crystal	symmetry	system	theory	remark	result
NaAu2Cl3	I4/mmm	using the NaAg2Cl3 cell parameters	r2SCAN meta-GGA	-	theoretical band gap 0.00 eV
Zr3S2Se4	R3	-	GFN1-xTB (tight binding)	doubtful: it relaxed to a cell whose proportions differ from the given one's by over 8%	bulk modulus 41 GPa
Cu2TeCl6	R-3	-	DFT-LDA	doubtful	hole mass (harmonic mean over directions) 2.251 m_e
NaPt2S3	R-3m	-	GGA-PBEsol	without LO-TO splitting	top optical phonon 356 cm-1
Cs2ThBr5I	I4mm	uniaxially strained by +1.6% along [100]	GGA-PBEsol	-	volume 40.3 Å³/atom
HfPdCuSn	F-43m	-	GGA-PBEsol	-	energy of formation -0.46 eV/atom
Ga2Al3N5	R3m	-1.2% biaxial strain parallel to (0001)	PET-OMAD-S (machine-learned potential)	-	volume 10.6 Å³/atom
rhombohedral KNbO3	R3m	+1.5% uniaxial strain along [11-20]	r2SCAN meta-GGA	-	theoretical band gap 2.53 eV